First-principles data

CsKZnSn in Ama2, neutral Cs vacancy, 32-atom cell; DFT (LDA); calculated widest gap near the Fermi level 0.533 eV; calculated gap between filled and empty levels 0.000 eV
La2Y2AlGa3 in P-4m2; PET-OMAD-S (machine-learned potential); bulk modulus 61 GPa
AgGa$_{6}$ in P4/mmm, substitutional tin on the gallium site (Sn$_{\mathrm{Ga}}$) (12-fold site), 1 out of 24; DFT-PBEsol; substitution energy 0.28 eV
Mo2GaC MAX phase in P63/mmc, Ta substituting for Mo, 1 in 16; DFT-PBEsol; substitution energy -0.73 eV